Simulation summary

Formula & Symmetry & Theory & Remark & Average DOS within approximately ±0.4 eV of the Fermi level [states/eV per atom] \\
\hline
cubic SnRhZr$_{6}$ & Pm$\bar{3}$ & HSE06 & - & 0.871 \\
orthorhombic Al$_{3}$ZnPd$_{4}$La$_{2}$ & C222 & HSE06 & doubtful: it relaxed to a cell whose proportions differ from the given one's by over 8% & 0.457 \\